DFT results

According to r²SCAN+rVV10 shifted to the HSE06 gap, ScPaTe4 (P2/m, No. 10) has a theoretical absorption onset energy minus bandgap of 0.31 eV, a direct-transition absorption onset at α = 10 × 10⁴ cm⁻¹ of 2.10 eV, an optical absorption coefficient for vertical transitions at a wavelength of 589 nm of 10 per μm and a photovoltaic efficiency limit of a 0.5 μm film from direct optical transitions of 22.0 %.
At the r2SCAN meta-GGA level, Nb6WIn (Pm-3) shows a bulk modulus K of 186 GPa.
According to r2SCAN meta-GGA, La2TiIr3P4 (P-4m2, No. 115) has a Re εr at 633 nm wavelength of 7.3 and an ε″(633 nm) of 13.
According to r2SCAN meta-GGA, Hf2Fe2Al (Immm, No. 71) has a principal EFG component Vzz at the Hf site of -11.8 ×10²¹ V/m², a ηQ(Hf) of 0.25, an abs(CQ) for Hf of 964 MHz, a highest nuclear quadrupole resonance frequency of hafnium of 205 MHz, a principal EFG component Vzz at the Fe site of -3.46 ×10²¹ V/m² and a ηQ(Fe) of 0.20.
At the r2SCAN meta-GGA level, LaInGaSn (Pmmm) shows a nearest-neighbour bond length d(In–Sn) of 3.24 Å and a nearest-neighbour bond length d(La–Ga) of 3.24 Å.
At the r2SCAN meta-GGA level, Zn2SiAs3 (Imm2, No. 44) shows a Zn 3d orbital occupancy per atom of 10, an occupied Zn 3d band centre relative to EF of -6.94 eV, a Si 3p orbital occupancy per atom of 2.4, an As 4s orbital occupancy per atom of 1.7, an occupied As 4s band centre relative to EF of -10.79 eV and an As 4p orbital occupancy per atom of 4.1.
At the r²SCAN+rVV10 level, Cs3La2AcSe6 (C2/m, No. 12) shows an average Bader volume of Cs of 39.6 Å³, an average Bader volume of La of 22.7 Å³, an average Bader volume of Ac of 26.2 Å³ and an average Bader volume of Se of 41.4 Å³.
At the r2SCAN meta-GGA level, Ni4ZnSn (C2/m) shows a Ni 3d orbital occupancy per atom of 9.0, an occupied Ni 3d band centre relative to EF of -1.69 eV, a Zn 3d orbital occupancy per atom of 9.9, an occupied Zn 3d band centre relative to EF of -7.54 eV, a Sn 5s orbital occupancy per atom of 1.5 and an occupied Sn 5s band centre relative to EF of -8.77 eV.
According to r2SCAN meta-GGA, LaBi2TaO7 (Imma, No. 74) has an electron density-of-states effective mass of 1.6 m₀, a conduction band effective density of states Nc at 300 K of 4.9e+19 cm^-3, an energy offset of the second conduction band from the first of 0.10 eV, a hole mass of 2.5 m₀, a density-of-states mass md* for holes of 3.3 m₀ and an effective density of states at the valence band edge at 300 K of 1.5e+20 cm^-3.
At the r2SCAN meta-GGA level, YMg2Au (Cmcm, No. 63) shows a Re εr at 633 nm wavelength of -13 and an ε″(633 nm) of 20.
At the r2SCAN meta-GGA level, BaSr2CaPt (P4/mmm, No. 123) shows a reflectance at a wavelength of 450 nm of 40 %, a reflectance at a wavelength of 550 nm of 50 %, a reflectance at a wavelength of 633 nm of 49 % and a reflectance at a wavelength of 650 nm of 50 %.
According to r2SCAN meta-GGA, MgRhCuZn (F-43m, No. 216) has a reflectance at a wavelength of 450 nm of 48 %, a reflectance at a wavelength of 550 nm of 58 %, a reflectance at a wavelength of 633 nm of 64 % and a reflectance at a wavelength of 650 nm of 65 %.